1. CaMg5Se6 [C2/m, no. 12], at 8 GPa: HSE06 calculated smallest direct gap 3.718 eV